Computed values

At the non-SCC DFTB+LJ (tight binding) level, a free-standing 2D crystal of 3R-MoS2 (R3m, No. 160) (N = 4 layers) shows a calculated Eg of 1.9 eV.
At the r²SCAN+D3(BJ) level, Hf2S2SeTe (P-1, No. 2) shows an E_f of -1.6 eV atom⁻¹.